DFT results

r2SCAN run on CsNaHgSe2 (space group I-4m2) finished: calculated minimum direct band gap = 0.954 eV